V_O–2F complex near the interface of a-HfO2 on a-InGaZnO4, 5.7 Å into the amorphous HfO2 from interface 1; HSE06 (remark: one site in one model; a lower structure may be missing; includes a wider rearrangement of the stack; not checked against measurements); dissociation energy into 2 separate interstitial F atoms 5.5 Å into amorphous HfO2 (positive if bound), Fermi level at the valence band maximum of amorphous InGaZnO4: 3.98 eV